Computed values

isolated neutral Kr–Sr atom pair, lowest state found, classical two-body scattering using the repulsive portion of V(R), COM collision energy by scalar-relativistic MP2 (remark: not checked against measurements; less sure, as one determinant describes the pair poorly) => MTCS at 100 eV 5.34 Å², MTCS at 300 eV 3.08 Å², MTCS at 1000 eV 1.55 Å², MTCS at 3000 eV 0.813 Å²
isolated neutral Sr–La atom pair, lowest state found, classical two-body scattering using the repulsive portion of V(R), COM collision energy by scalar-relativistic PBE0 (remark: not checked against measurements) => MTCS at 100 eV 5.85 Å², MTCS at 300 eV 3.57 Å², MTCS at 1000 eV 1.90 Å², MTCS at 3000 eV 1.01 Å²
isolated neutral Al–Cr atom pair, lowest state found, classical two-body scattering using the repulsive portion of V(R), COM collision energy by scalar-relativistic MP2 (remark: not checked against measurements; less sure, as one determinant describes the pair poorly) => MTCS at 100 eV 3.03 Å², MTCS at 300 eV 1.74 Å², MTCS at 1000 eV 0.781 Å², MTCS at 3000 eV 0.353 Å²
isolated neutral Ar–Pb atom pair, lowest state found, classical two-body scattering using the repulsive portion of V(R), COM collision energy by scalar-relativistic r2SCAN (remark: not checked against measurements) => MTCS at 100 eV 4.93 Å², MTCS at 300 eV 2.95 Å², MTCS at 1000 eV 1.57 Å², MTCS at 3000 eV 0.802 Å²
isolated neutral Br–Ir atom pair, lowest state found, classical two-body scattering using the repulsive portion of V(R), COM collision energy by scalar-relativistic CCSD(T) (remark: not checked against measurements) => MTCS at 100 eV 4.83 Å², MTCS at 300 eV 3.20 Å², MTCS at 1000 eV 1.82 Å², MTCS at 3000 eV 1.01 Å²
isolated neutral Al–Sb atom pair, lowest state found, classical two-body scattering using the repulsive portion of V(R), COM collision energy by scalar-relativistic Hartree-Fock (remark: not checked against measurements) => MTCS at 100 eV 3.94 Å², MTCS at 300 eV 2.35 Å², MTCS at 1000 eV 1.20 Å²
isolated neutral H–P atom pair, lowest state found, classical two-body scattering using the repulsive portion of V(R), COM collision energy by scalar-relativistic PBE0 (remark: not checked against measurements) => MTCS at 100 eV 0.729 Å², MTCS at 300 eV 0.268 Å², MTCS at 1000 eV 0.0736 Å², MTCS at 3000 eV 0.0186 Å²
isolated neutral Sr–Te atom pair, lowest state found, classical two-body scattering using the repulsive portion of V(R), COM collision energy by scalar-relativistic ωB97M-V (remark: not checked against measurements) => MTCS at 100 eV 5.75 Å², MTCS at 300 eV 3.47 Å², MTCS at 1000 eV 1.88 Å², MTCS at 3000 eV 0.989 Å²
isolated neutral Se–I atom pair, lowest state found, classical two-body scattering using the repulsive portion of V(R), COM collision energy by scalar-relativistic PBE0 (remark: not checked against measurements) => MTCS at 100 eV 5.19 Å², MTCS at 300 eV 3.21 Å², MTCS at 1000 eV 1.77 Å², MTCS at 3000 eV 0.923 Å²
isolated neutral Ar–Cr atom pair, lowest state found, classical two-body scattering using the repulsive portion of V(R), COM collision energy by scalar-relativistic ωB97M-V (remark: not checked against measurements) => MTCS at 100 eV 3.31 Å², MTCS at 300 eV 1.89 Å², MTCS at 1000 eV 0.943 Å², MTCS at 3000 eV 0.436 Å²
an isolated pair of neutral V and Ru atoms, lowest electronic state found, classical scattering by the repulsive part of the potential, by centre-of-mass energy by scalar-relativistic CCSD(T) (remark: not checked against measurements; a point of its curve is missing; less sure, as one determinant describes the pair poorly) => MTCS at 100 eV 3.54 Å², MTCS at 300 eV 2.33 Å², MTCS at 1000 eV 1.35 Å², MTCS at 3000 eV 0.697 Å²
isolated neutral Br–Tl atom pair, lowest state found, classical two-body scattering using the repulsive portion of V(R), COM collision energy by scalar-relativistic CCSD(T) (remark: not checked against measurements) => MTCS at 100 eV 5.23 Å², MTCS at 300 eV 3.38 Å², MTCS at 1000 eV 1.93 Å², MTCS at 3000 eV 1.05 Å²
isolated neutral Ru–Bi atom pair, lowest state found, classical two-body scattering using the repulsive portion of V(R), COM collision energy by scalar-relativistic LDA (remark: not checked against measurements) => MTCS at 100 eV 5.69 Å², MTCS at 300 eV 3.74 Å², MTCS at 1000 eV 2.14 Å², MTCS at 3000 eV 1.20 Å²
isolated neutral Ni–Mo atom pair, lowest state found, classical two-body scattering using the repulsive portion of V(R), COM collision energy by scalar-relativistic PBE0 (remark: not checked against measurements) => MTCS at 100 eV 3.70 Å², MTCS at 300 eV 2.38 Å², MTCS at 1000 eV 1.37 Å², MTCS at 3000 eV 0.736 Å²
isolated neutral Be–S atom pair, lowest state found, classical two-body scattering using the repulsive portion of V(R), COM collision energy by scalar-relativistic MP2 (remark: not checked against measurements) => MTCS at 100 eV 1.67 Å², MTCS at 300 eV 0.791 Å², MTCS at 1000 eV 0.311 Å², MTCS at 3000 eV 0.104 Å²
an isolated pair of neutral Fe and Lu atoms, lowest electronic state found, classical scattering by the repulsive part of the potential, by centre-of-mass energy by scalar-relativistic LDA (remark: not checked against measurements) => MTCS at 100 eV 3.72 Å², MTCS at 300 eV 2.50 Å², MTCS at 1000 eV 1.49 Å², MTCS at 3000 eV 0.826 Å²
isolated neutral Br–Rb atom pair, lowest state found, classical two-body scattering using the repulsive portion of V(R), COM collision energy by scalar-relativistic CCSD(T) (remark: not checked against measurements) => MTCS at 100 eV 4.95 Å², MTCS at 300 eV 2.91 Å², MTCS at 1000 eV 1.50 Å²
isolated neutral F–Mg atom pair, lowest state found, classical two-body scattering using the repulsive portion of V(R), COM collision energy by scalar-relativistic Hartree-Fock (remark: not checked against measurements) => MTCS at 100 eV 2.14 Å², MTCS at 300 eV 1.02 Å², MTCS at 1000 eV 0.432 Å², MTCS at 3000 eV 0.170 Å²
isolated neutral Cl–Ti atom pair, lowest state found, classical two-body scattering using the repulsive portion of V(R), COM collision energy by scalar-relativistic MP2 (remark: not checked against measurements; less sure, as one determinant describes the pair poorly) => MTCS at 100 eV 3.26 Å², MTCS at 300 eV 1.93 Å², MTCS at 1000 eV 0.915 Å², MTCS at 3000 eV 0.406 Å²
isolated neutral Pd–Lu atom pair, lowest state found, classical two-body scattering using the repulsive portion of V(R), COM collision energy by scalar-relativistic r2SCAN (remark: not checked against measurements) => MTCS at 100 eV 4.77 Å², MTCS at 300 eV 3.20 Å², MTCS at 1000 eV 1.91 Å², MTCS at 3000 eV 1.08 Å²
an isolated pair of neutral He and Ga atoms, lowest electronic state found, classical scattering by the repulsive part of the potential, by centre-of-mass energy by scalar-relativistic MP2 (remark: not checked against measurements) => MTCS at 100 eV 1.31 Å², MTCS at 300 eV 0.610 Å², MTCS at 1000 eV 0.234 Å², MTCS at 3000 eV 0.0851 Å²
isolated neutral B–F atom pair, lowest state found, classical two-body scattering using the repulsive portion of V(R), COM collision energy by scalar-relativistic PBE0 (remark: not checked against measurements) => MTCS at 100 eV 1.14 Å², MTCS at 300 eV 0.618 Å², MTCS at 1000 eV 0.218 Å², MTCS at 3000 eV 0.0709 Å²
isolated neutral Ca–Ta atom pair, lowest state found, classical two-body scattering using the repulsive portion of V(R), COM collision energy by scalar-relativistic LDA (remark: not checked against measurements) => MTCS at 100 eV 4.17 Å², MTCS at 300 eV 2.61 Å², MTCS at 1000 eV 1.43 Å², MTCS at 3000 eV 0.752 Å²
isolated neutral Ni–Zr atom pair, lowest state found, classical two-body scattering using the repulsive portion of V(R), COM collision energy by scalar-relativistic r2SCAN (remark: not checked against measurements) => MTCS at 100 eV 3.65 Å², MTCS at 300 eV 2.36 Å², MTCS at 1000 eV 1.36 Å², MTCS at 3000 eV 0.722 Å²